- intermetallic NiCuRu (P3m1): r2SCAN (remark: without LO-TO splitting) highest-frequency Γ mode without LO–TO splitting 273 1/cm